First-principles data

Formula; Space group; Case; Functional; Remark; Result
H-covered InP(001)-2×2; -; "reaction Zn(CH3)2(g) + H* → ZnCH3* + CH4(g) (exchange with a surface group; the molecule's C atom bonds to the surface group's H atom, and the rest of the molecule stays on the surface) at a surface P atom, one H on each dimer, 1.39 nm² cell"; ωB97M-V//r2SCAN+rVV10; not checked against measurements; "adsorption energy before reaction, E(adsorbed) − E(separated) -0.61 eV; reaction energy from separated reactants to separated products -1.09 eV; energy change from separated reactants to products still adsorbed on the surface -1.36 eV; desorption energy of the volatile product 0.27 eV"
the gas-phase dissociative electron attachment e⁻ + BHFCl → BFCl + H⁻; -; -; r2SCAN-D4//ωB97X-D3(BJ); not checked against measurements; thermochemical threshold E_th(0 K) 3.61 eV
bare Mo(110) versus 4H-SiC(0001), with one H on each top Si atom; -; "initial uptake of MoO2Cl2 after the inhibitor aniline (100 Pa; a layer with a one-molecule gap in each cell wherever it stays), precursor supplied at 10 Pa"; transition-state theory on rev-vdW-DF2//r2SCAN+rVV10 (no better than guessing on published processes); "this method missed its lab check on sticking probabilities; first steps on ideal surfaces, not a film's selectivity; this approach missed its lab check on selectivity; uptake on Mo(110) may be too high"; log10 of the uptake rate on Mo(110) over that on H-terminated SiC (250 °C) 13.7
an isolated pair of neutral Li and Hf atoms; -; lowest electronic state found, head-on collision, by centre-of-mass energy; scalar-relativistic MP2; "not checked against measurements; lacks spin-orbit coupling, which matters here"; "minimum internuclear distance at a collision energy of 1 eV 1.993 angstrom; minimum internuclear distance at a collision energy of 3 eV 1.614 angstrom; minimum internuclear distance at a collision energy of 10 eV 1.279 angstrom; minimum internuclear distance at a collision energy of 30 eV 1.009 angstrom; minimum internuclear distance at a collision energy of 100 eV 0.739 angstrom"
one potassium atom on free-standing monolayer 1H-WSe2 with oxygen in place of one selenium of the upper face; -; adsorption geometry, approach from the underside; r2SCAN+rVV10; this method missed its lab check; height above the mid-plane of the sheet -4.24 angstrom
O-site N dopant in a-InGaZnO4 (3 K/ps quench); -; charge state -1, nitride ion, bond lengths N–Zn 1.92 Å and N–In 2.11, 2.12 and 2.15 Å; DFT (r2SCAN); a learned potential made the glass; "highest defect-mode frequency in the harmonic, fixed-host approximation 665 1/cm; net atomic charge of that N from Bader analysis -1.52 e"
aqueous-phase Si–O bond scission in the SiO2 model cluster Si(OSiH3)F2-OSiH3 by H2O with the assistance of H2PO4⁻; -; 3 additional explicit H₂O, etchant at 1 mol L⁻¹, associative reaction path; LC-ωPBE-D3(BJ)/SMD//B3LYP-D4; "this method missed its lab check; in ωB97M-V/SMD it lies below a neighboring minimum, so is no barrier from that side"; "free energy of the hydrogen-transfer transition state TS2 with respect to the isolated reactants at 25 °C 18.2 kJ/mol; ΔG(TS3, H transfer) vs. separated reactants at 25 °C 27.6 kJ/mol"
carbon; Fd-3m, #227; [100] compression with full transverse and shear relaxation; DFT (r2SCAN); -; "interatomic distance of the C-C neighbours stretched most by the load at 22% strain in compression 1.505 angstrom; interatomic distance of the C-C neighbours stretched most by the load at 24% strain in compression 1.510 angstrom; interatomic distance of the C-C neighbours stretched most by the load at 26% strain in compression 1.516 angstrom; interatomic distance of the C-C neighbours stretched most by the load at 28% strain in compression 1.525 angstrom; interatomic distance of the C-C neighbours stretched most by the load at 30% strain in compression 1.535 angstrom"
OH-terminated amorphous Al2O3 (7.2 OH nm⁻²); -; "reaction MoCl5 → MoCl4* + Cl* at a full inhibitor layer of ethanethiol (bound by EtSH + OH* → C2H5S* + H2O; 4.5 per nm²), supercell area of 1.11 nm²"; optB88-vdW//r2SCAN+rVV10; "not checked against measurements; from a constrained structure, not a true saddle; one patch of a glass that a learned potential made; the slab has a lower form"; "energy of the transition state with respect to the separated reactants 0.94 eV; activation barrier relative to the adsorbed state 2.21 eV; ΔE_TS = E_TS(with inhibitor) − E_TS(without inhibitor), best site on each surface 2.52 eV"
bare molybdenum(110); -; inhibitor layer of hexanethiol (bound by HexSH → C6H13* + S* + ½ H2), supercell area of 1.54 nm²; RPBE//r2SCAN+rVV10; "r2SCAN+rVV10 missed its lab check on layers' densities and losses; the first product reacted further; this form may be reached only by further steps"; saturation coverage, until sites run out or further molecules gain over 1.6 eV less than the first 3.3 molecules per nm²
P adatom on Al/Ni-terminated NiAl(110); -; -; r2SCAN+rVV10//rev-vdW-DF2; the same calculation in rev-vdW-DF2 missed its lab check; reaction energy of formation from gaseous PH3 and gaseous H2 -1.17 eV
β-gallium sesquioxide; -; Nb dopant on a Ga site, q = +2 defects on Ga(oct) sites at 1E20/cm³, excl. free-carrier scattering; HSE06 (partly with r2SCAN force constants) + T-matrix and Boltzmann transport; "the same calculation in r2SCAN missed its lab check on dopants that give free carriers; the defect's scattering is probably a little low"; "average inverse relaxation time for phonon-defect scattering at 1.5 THz (force-constant change ΔK only) 5.4 ns⁻¹; average inverse relaxation time for phonon-defect scattering at 2 THz (force-constant change ΔK only) 28 ns⁻¹; average inverse relaxation time for phonon-defect scattering at 3 THz (force-constant change ΔK only) 140 ns⁻¹; average inverse relaxation time for phonon-defect scattering at 4 THz (force-constant change ΔK only) 96 ns⁻¹; average inverse relaxation time for phonon-defect scattering at 6 THz (force-constant change ΔK only) 77 ns⁻¹"
gaseous Hf(MeCp)Me(OMe)⁻; -; singlet, anion of: methoxo(methyl)(methylcyclopentadienyl)hafnium; ωB97X-D3(BJ); more diffuse functions might bind the anion more; "minimum center–ligand bond length r(Hf–C) 2.286 angstrom; center-to-ligand d_max(Hf–C) 2.597 angstrom; Hf–O distance 1.959 angstrom; C-Hf-MeCp angle 110 degrees; θ_C-Hf-O 113 degrees; MeCp-Hf-O angle 137 degrees"
(0001)-oriented 4H-SiC in which every outermost silicon atom carries one fluorine atom; -; etch step (*C)3SiF + HF(g) → (*C)2SiF2 + *CH (HF breaking the Si-C back bond), in-plane cell area of 0.98 nm²; HSE06-D3(BJ)//r2SCAN+rVV10 with a ωB97M-V cluster correction; "r2SCAN+rVV10 missed its lab check on barriers; on the hexagonally stacked one of this polytype's two terraces"; "E_a (from the adsorbed state) 2.74 eV; energy of the transition state with respect to the infinitely separated reactants 2.67 eV; reverse activation barrier 1.41 eV"
aqueous cleavage of the Si-Si bond of SiH-Si across the dimer of a nine-atom cage cut from Si(100) and capped with H (a cluster model of silicon) by water; -; model with 3 extra explicit waters, reacting directly in pure water without forming an adduct; r2SCAN-D4/SMD//B3LYP-D4; "this method missed its lab check; the change with temperature is unreliable"; "common logarithm of the transition-state theory (TST) rate per bond per second in pure water at 80 °C -1.9; common logarithm of the transition-state theory (TST) rate per bond per second in pure water at 160 °C -0.6"
amorphous 1:3:6 indium-gallium-zinc oxide; -; "Ga atom (neighbours O at 1.83, 1.87 and 1.88 Å; nearest metal Ga at 2.90 Å; 4.12 Å from the defect) with the most spin in its sphere at an O vacancy holding one H (charge 0; as H on metal; the missing O was bonded to 1 Ga and 3 Zn; nearest metals Ga at 1.8 Å, Zn at 1.9 Å, Zn at 2.2 Å, Zn at 2.7 Å and Zn at 3.3 Å)"; LAK on r2SCAN geometries; "not checked against measurements; a learned potential made the glass; the isotropic part lacks core polarization; this form is never the stable one in HSE06"; "A_iso(⁶⁹Ga) 2589 MHz; ⁶⁹Ga principal HFCC (smallest in magnitude) 2504 MHz; principal ⁶⁹Ga HFCC (middle in magnitude) 2506 MHz; principal ⁶⁹Ga hyperfine coupling constant of largest magnitude 2757 MHz"